Relaxed structures from a DFT study of the aqueous oxidation of the Si-Si bond of SiH(OH)-Si on an edge of a ten-atom cage cut from silicon and capped with H, as on a (100) face (a cluster model of silicon) by H2O2 with HF; 3 further explicit waters, its parts already together, multistep oxidation

They can include metastable forms and fragments. Learned potentials proposed many of the starting structures.

The reactants' complex (1 F, 25 H, 6 O and 10 Si atoms, singlet), relaxed in B3LYP-D4 in a continuum of water:
42
pbc="F F F"
O -0.703 -2.272 0.251
Si 0.21 -1.365 1.314
Si 2.505 -1.456 0.803
Si 3.704 -0.268 2.438
Si 3.017 1.976 2.475
Si 3.381 2.942 0.367
Si 2.171 1.767 -1.266
Si 2.911 -0.46 -1.284
Si -0.116 1.869 -0.743
Si -0.489 0.881 1.352
Si 0.727 2.065 2.975
O -2.952 -0.311 -2.766
O -4.017 -1.082 -3.353
F -3.844 -3.333 -1.89
O -4.086 0.253 -0.359
O -0.711 -1.861 -2.351
O -3.396 -2.344 0.227
H -0.632 -2.091 -0.734
H -0.029 -1.978 2.647
H 2.963 -2.876 0.781
H 3.484 -0.884 3.776
H 5.161 -0.344 2.135
H 3.79 2.719 3.513
H 2.952 4.368 0.388
H 4.834 2.907 0.04
H 2.411 2.383 -2.604
H 4.37 -0.497 -1.583
H 2.215 -1.219 -2.362
H -0.547 3.295 -0.709
H -0.913 1.179 -1.791
H -1.945 0.947 1.68
H 0.27 3.483 3.004
H 0.479 1.478 4.322
H -3.339 -0.013 -1.9
H -3.944 -1.953 -2.888
H -3.642 -2.913 -0.936
H -3.702 0.946 0.203
H -5.036 0.448 -0.396
H 0.052 -1.376 -2.699
H -1.492 -1.283 -2.525
H -3.665 -1.398 0.122
H -2.407 -2.327 0.328

The products' complex (1 F, 25 H, 6 O and 10 Si atoms, singlet), relaxed in B3LYP-D4 in a continuum of water:
42
pbc="F F F"
O -1.085 0.25 2.167
Si 0.525 0.041 1.874
Si 0.978 -2.184 1.284
Si -0.351 -2.831 -0.541
Si 0.341 -1.826 -2.545
Si 2.592 -2.369 -2.931
Si 3.923 -1.503 -1.201
Si 3.262 -2.485 0.827
Si 3.723 0.837 -1.17
Si 1.487 1.486 -0.846
Si 0.134 0.511 -2.506
O -2.478 2.959 -0.46
O 1.014 1.041 0.674
F -2.304 4.059 2.034
O -2.879 0.375 0.226
O -4.749 0.822 2.218
O -2.656 2.11 3.356
H -1.728 0.183 1.404
H 1.201 0.449 3.128
H 0.616 -3.038 2.454
H -0.262 -4.309 -0.707
H -1.775 -2.493 -0.264
H -0.498 -2.363 -3.657
H 3.03 -1.806 -4.238
H 2.751 -3.849 -2.993
H 5.351 -1.862 -1.448
H 3.553 -3.944 0.752
H 4.066 -1.923 1.949
H 4.583 1.412 -0.098
H 4.19 1.374 -2.479
H 1.367 2.968 -0.923
H 0.616 1.041 -3.813
H -1.292 0.907 -2.347
H -1.67 3.154 -0.958
H -1.97 1.462 3.056
H -2.46 3.203 2.636
H -2.709 1.287 -0.132
H -2.853 -0.231 -0.53
H -5.482 1.371 1.899
H -4.227 0.594 1.414
H -2.367 3.417 0.403
H -3.505 1.705 3.031

An intermediate (1 F, 25 H, 6 O and 10 Si atoms, singlet), relaxed in B3LYP-D4 in a continuum of water:
42
pbc="F F F"
O 0.325 -0.068 2.125
Si -1.025 -0.408 0.598
Si 0.26 -2.216 -0.177
Si 2.53 -1.839 0.277
Si 3.201 0.213 -0.645
Si 2.933 0.061 -2.974
Si 0.672 -0.305 -3.493
Si -0.009 -2.324 -2.507
Si -0.572 1.515 -2.685
Si -0.354 1.65 -0.351
Si 1.914 2.025 0.112
O -3.13 -1.729 -0.515
O -2.361 -0.507 -0.689
F -3.982 1.252 -0.267
O -3.332 2.363 2.261
O 0.526 -2.219 3.7
O -0.797 2.03 3.307
H 0.401 -0.831 2.763
H -2.006 -0.588 1.691
H -0.166 -3.506 0.441
H 3.347 -2.915 -0.354
H 2.804 -1.88 1.74
H 4.64 0.456 -0.333
H 3.763 -1.057 -3.506
H 3.4 1.318 -3.624
H 0.517 -0.401 -4.975
H -1.431 -2.605 -2.858
H 0.811 -3.435 -3.067
H -0.028 2.758 -3.307
H -1.996 1.399 -3.098
H -1.167 2.792 0.155
H 2.363 3.238 -0.631
H 2.148 2.284 1.558
H -3.091 -2.113 -1.411
H -3.553 1.973 1.392
H -3.326 0.512 -0.485
H -1.698 2.153 2.916
H -4 2.008 2.867
H 0.38 -2.059 4.645
H 1.432 -2.562 3.643
H -0.019 0.713 2.649
H -0.322 2.852 3.112
